HfB2 (space group P6/mmm), Co interstitial migration by PBEsol on r²SCAN geometries (remark: not checked against measurements) => migration barrier within the (001) plane 1.54 eV, 3D migration barrier 2.07 eV, energy of the true interstitial relative to the lowest-energy configuration, in which it occupies a host site 1.25 eV, activation energy for migration as a true interstitial, with no stop on a host atom's site 0.29 eV
body-centered cubic W, vacancy-assisted diffusion of substitutional Ni on W sites, path: the lowest for long-range travel by RPBE => migration barrier 1.58 eV
TaB2 (space group P6/mmm), Si migration by the interstitial mechanism by DFT-r2SCAN (remark: not checked against measurements; the ideal crystal is unstable in this method; a lower path may be missing) => migration barrier within the (001) plane 3.71 eV, upper bound on the migration barrier for three-dimensional diffusion 3.90 eV, formation energy of the highest transition state for Si migration, referenced to bulk Si 11.67 eV, activation energy for migration as a true interstitial, with no stop on a host atom's site 0.50 eV
ZrC (space group Fm-3m), Co interstitial migration by HSE06 on r²SCAN geometries (remark: not checked against measurements; a hybrid on so coarse a k-mesh is unreliable in a metal) => 3D migration barrier 1.07 eV